DFT results

Q: What does MACE-MPA-0 (machine-learned potential) give for MoCoPt6 (P4/mmm) (remark: not the ground state)?
A: The G_Hill is 98.87 GPa, the aggregate Young's modulus Y (VRH) is 263.2 GPa, the maximum zone-centre vibrational frequency of the computational cell is 181.7 cm-1, the Poisson's ratio (Hill) is 0.331, the longitudinal wave velocity of the polycrystalline aggregate is 4.636 km s⁻¹ and the isotropic aggregate VS is 2.331 km s⁻¹.

Task: estimate the r²SCAN+rVV10 result for K2NiCoH6 (#164).
Answer: magnetic moment per atom 0.10 μB/atom

Q: What does PBEsol give for ordered Cd0.8Mg0.2Se0.1S0.1Te0.8 (#1)?
A: The hole effective mass mh* harmonically averaged over directions is 0.199 m_e.

Task: estimate the r2SCAN result for Y4V3GaO12 (#2) (lattice fixed to that of Y4Al3GaO12).
Answer: maximum local spin moment 1.805 Bohr magnetons

Task: estimate the rMS-RPBEl result for La2V2C3 (#12) (remark: doubtful: it includes the strain energy of another functional's geometry).
Answer: E_f -0.34 eV per atom

Q: What does PBEsol give for Ti4Al (#139)?
A: The N(E) within ~0.2 eV of EF is 1.296 states/eV per atom.

Q: What does B1WC give for Cu2TlAlSe4 (#40) (remark: doubtful: it includes the strain energy of another functional's geometry)?
A: The E − E(I-42m ordering) is 36.39 meV per atom.

Task: estimate the HSE06 result for BaMgPb (#129).
Answer: E_f -0.61 eV per atom

Task: estimate the r2SCAN result for Mn3As (#223) (remark: doubtful).
Answer: volume 14.9 A^3/atom

Q: What does rev-vdW-DF2 give for CrFCl2 (Immm)?
A: The volume is 18.7 A^3/atom.

Task: estimate the PET-OMat-S (machine-learned potential) result for Ti6RuRh (#139).
Answer: volume 15.9 A^3/atom

Q: What does PET-MAD-S 1.6 (machine-learned potential) give for BeCu2HfTe4 (#82)?
A: The compression modulus is 56 GPa.

Q: What does PBEsol give for Ba5YC6 (#12) (at 1 GPa)?
A: The relative volume change is -2.004 %.

Q: What does mBEEF give for Pb2FeTaO6 (Pmm2) (+1% uniaxial strain along [001]) (remark: not the ground state)?
A: The magnetic moment per atom is 0.50 μB/atom.

Task: estimate the PET-OMat-S (machine-learned potential) result for CuHf (#221).
Answer: volume 16.9 A^3/atom

Q: What does HSE06 give for SrNiCl6 (#148)?
A: The calculated energy gap is 1.94 eV.

Q: What does r2SCAN give for NiAs-type IrSn (+0.75% (11-20) biaxial strain)?
A: The N(E) within ~0.2 eV of EF is 0.372 states/eV per atom, the avg. Fermi velocity vF is 8.215 10⁵ m/s, the strain energy per atom is 1.620 meV per atom and the mean in-plane stress σ∥ (positive = tensile) is 1.714 GPa.

Task: estimate the HSE06 result for Sr2Bi2O2Se3 (#12) (+3% equibiaxial strain in (001), other strain components zero).
Answer: calculated direct gap Eg,dir 1.762 eV, strain energy per atom 12.73 meV per atom and mean in-plane stress σ∥ (positive = tensile) 2.494 GPa

Q: What does TPSSh give for GaAl2As3 (#156) (+1.2% (0001) biaxial strain)?
A: The calculated energy gap is 1.74 eV.

Task: estimate the WC result for Li2BaNb2O7 (#139).
Answer: volume 12.0 A^3/atom

Task: estimate the PBEsol+SOC result for Ba2PrRuO6 (#123).
Answer: calculated energy gap 0.00 eV

Q: What does MACE-MPA-0 (machine-learned potential) give for SnHg3Se4 (I-42m) (-1% uniaxial strain along [100])?
A: The volume is 33.3 A^3/atom.

Q: What does GLLB-SC give for BeCdHgTe3 (#8)?
A: The average electron effective mass is 0.10 m_e.

Task: estimate the vdW-DF-C09 result for Au2InBi (#123) (uniaxial strain ε = -2.25% along [100]) (remark: doubtful).
Answer: avg. Fermi velocity vF 9.812 10⁵ m/s

Q: What does r²SCAN+rVV10 give for Zn2CrS4 (#39) (remark: doubtful: it includes the strain energy of another functional's geometry)?
A: The E − E(I-42m ordering) is 118.6 meV per atom.

Q: What does LDA give for ScSiO (#166)?
A: The volume is 14.0 A^3/atom.

Task: estimate the LDA result for CdZnSe2 (Amm2).
Answer: N(E) within ~0.2 eV of EF 0.153 states/eV per atom and avg. Fermi velocity vF 3.969 10⁵ m/s

Q: What does PBEsol give for ordered Zr0.5Ti1.5CoNiGe2 (#6) (at 6 GPa)?
A: The N(E) within ~0.4 eV of EF is 0.723 states/eV per atom.

Task: estimate the PBEsol result for RbFeGaF6 (#149) (strained +2.4% in shear between [0001] and [1-100]).
Answer: maximum local spin moment 3.520 Bohr magnetons and shearing stress (τ) 0.288 GPa

Q: What does r2SCAN give for L21 MnCo2Sn (uniaxial strain ε = +1% along [110])?
A: The uniaxial stress σ (positive in tension) is 2.376 GPa.

Task: estimate the r2SCAN result for Pd8Ga2Bi (#12).
Answer: average Ga-site bond length (9 nearest neighbors) 2.586 angstrom

Q: What does HSE06 give for FeMo (#129) (remark: not the ground state)?
A: The calculated energy gap is 0.00 eV.